{"formula": "Tl2WBr6", "sg": "Fm-3m", "xc": "PET-OMat-S (machine-learned potential)", "mean atomic volume [Å^3/atom]": 33}
{"formula": "orthorhombic V3Co4Ge4", "sg": "Immm", "xc": "DFT (r2SCAN)", "computed VBM–CBM gap [eV]": 0.0}
{"formula": "VSi4C4Sn", "sg": "Cm", "xc": "rMS-RPBEl", "N(E) within ~0.2 eV of EF [states/eV per atom]": 0.177, "spin polarization around the Fermi energy [%]": -99.35, "largest local spin magnetic moment μ_spin [μ_B]": 0.834}
{"formula": "tetragonal BaSr2MgP2O", "sg": "I4mm", "xc": "DFT (r2SCAN)", "computed Eg^dir [eV]": 1.851}
{"formula": "orthorhombic SnReS4", "sg": "Pmma", "xc": "DFT (PBEsol)", "remark": "doubtful: the cells may differ in a second way, such as a distortion that only some of them made, so their differences needn't come from the stated change", "mean atomic volume [Å^3/atom]": 20}
{"formula": "CrGaB2O6", "sg": "R-3", "case": "+2.25% uniaxial strain along [0001]", "xc": "AK13", "remark": "doubtful", "electron effective mass [m_e]": 4.59}
{"formula": "monoclinic Ba2C2Br", "sg": "C2/c", "xc": "DFT (r2SCAN)", "N(E) within ~0.2 eV of EF [states/eV per atom]": 0.406}
{"formula": "orthorhombic YTiNO2", "sg": "I2_12_12_1", "xc": "hybrid DFT (HSE06)", "mean atomic volume [Å^3/atom]": 11}
{"formula": "tetragonal KCaTi2O6", "sg": "P4/mmm", "xc": "DFT (r2SCAN)", "ρ [g/cm^3]": 3.816, "mean nearest-neighbor separation [Å]": 2.101, "cell parameter a [Å]": 5.513, "c-axis length [Å]": 3.878, "⟨dNN⟩ (Ti site, 6-fold coordination) [Å]": 1.947}
{"formula": "orthorhombic Ga5AlP2As4", "sg": "Pmm2", "xc": "DFT (r2SCAN)", "hole conductivity effective mass (directional harmonic mean) [m_e]": 0.183}
{"formula": "wolframite-type InVO4", "case": "-1% biaxial strain parallel to (100)", "xc": "optB88-vdW", "electron effective mass [m_e]": 2.46}
{"formula": "monoclinic Sr4Ni3PdIn4", "sg": "Pm", "case": "-1% biaxial strain parallel to (010)", "xc": "DFT (r2SCAN)", "longest In–neighbour distance in the first coordination sphere [Å]": 2.866, "relative change in the (010) interplanar spacing [%]": 1.100}
{"formula": "tetragonal HfCuIr2Co2Al2", "sg": "P-4m2", "xc": "DFT (r2SCAN)", "remark": "doubtful: it includes the strain energy of another functional's geometry", "ΔHf [eV/atom]": -0.6}
{"formula": "monoclinic CaGe2O5", "case": "external pressure of 16 GPa", "xc": "DFT (r2SCAN)", "electron effective mass [m_e]": 0.38}
{"formula": "monoclinic PdAuAg2Bi6", "sg": "P2", "xc": "optB86b-vdW", "N(E) within ~0.2 eV of EF [states/eV per atom]": 0.435}
{"formula": "orthorhombic ordered Sn0.75Ge0.25O2", "sg": "Immm", "case": "-0.8% biaxial strain parallel to (001)", "xc": "hybrid DFT (HSE06)", "cell parameter a [Å]": 6.174, "b-axis length [Å]": 6.554, "c-axis length [Å]": 6.642, "ρ [g/cm^3]": 6.880, "mean nearest-neighbor separation [Å]": 1.948, "shortest O nearest-neighbour distance [Å]": 1.902}